r2SCAN meta-GGA predicts that cubic Pt2Zn intermetallic [Fd-3m] has a formation energy per atom of -0.01 eV per atom.